First-principles data

compound; space group; system; functional; diffusion barrier of sodium vacancies along the easiest route [eV]
Na3SbTe3; P213; ion: Na, by: vacancy, directions: 1; r²SCAN (on a learned potential's structures, which DFT didn't relax again where its forces were small, with any size correction from that potential's own relaxations); 0.36